When Sn substituting for Ge in GeHfPd [P6_3mc] (1 in 12) is calculated with r2SCAN+SOC, the density of states within about 0.4 eV of the Fermi energy is 0.238 states/eV per atom.